DFT results

Calculations on melt-quenched amorphous Ge–Se–S (27 at.% Ge, 50 at.% Se and 23 at.% S) with r2SCAN+rVV10 (remark: a learned potential made the glass) yield a harmonic lattice specific heat CV at 100 K of 0.230 J/g·K, a harmonic lattice specific heat CV at 150 K of 0.285 J/g·K, a harmonic lattice specific heat CV at 200 K of 0.316 J/g·K, a harmonic lattice specific heat CV at 250 K of 0.335 J/g·K, a harmonic lattice specific heat CV at room temperature of 0.346 J/g·K and a harmonic lattice specific heat CV at 400 K of 0.358 J/g·K. With r2SCAN, we obtain for melt-quenched amorphous Sn0.54Zn0.29Al0.17Ox (remark: a learned potential made the glass) a static dielectric constant of 14.393. Calculations on melt-quenched amorphous aluminum boron silicon oxynitride (Al0.78B0.13Si0.09O1.324N0.147) with r2SCAN (remark: a learned potential made the glass) yield a static dielectric constant of 8.036. Calculations on amorphous Zr50Nb35Ti15 oxide with r2SCAN+rVV10 (remark: a learned potential made the glass) yield a site-averaged Nb Born charge of 6.03 e, a site-averaged O Born charge of -2.57 e, a site-averaged Ti Born charge of 4.89 e and a site-averaged Zr Born charge of 5.49 e. Calculations on Ti on Si's site in amorphous Si2N2O (mean over sites) with HSE06 (remark: this method missed its lab check in oxides; a learned potential made the glass; only 2 of 6 sites gave a value) yield a vertical CTL (-1 → -2) vs. VBM of 4.93 eV and a vertical transition level (-1 → -2), depth below the conduction band minimum of -0.27 eV. With r2SCAN+rVV10, we obtain for amorphous Sn38In36Ga26 oxide (remark: a learned potential made the glass; this method failed its lab check; its conductivities tend to be low) a diffuson thermal conductivity (Allen-Feldman) at room temperature of 0.790 W m⁻¹ K⁻¹ and an α(300 K) of 0.317 mm²/s. With r2SCAN+rVV10, we obtain for melt-quenched amorphous Si0.64Ba0.36Ox (remark: a learned potential made the glass) a harmonic lattice specific heat CV at 500 K of 0.583 J/g·K and a harmonic lattice specific heat CV at 600 K of 0.613 J/g·K. Calculations on the point defect V_O in melt-quenched amorphous lanthanum-silicon-oxygen (18.2 at.% La, 18.2 at.% Si and 63.6 at.% O) (site average) with HSE06 (remark: this method failed its lab check; a learned potential made the glass) yield a double donor level (+1/+2) above Ev of 4.66 eV, a double donor level (+1/+2) below Ec of 1.18 eV, a donor level (0/+1) above Ev of 2.82 eV, a donor level (0/+1) below Ec of 3.01 eV, an acceptor level (-1/0) above Ev of 5.27 eV and an acceptor level (-1/0) below Ec of 0.57 eV.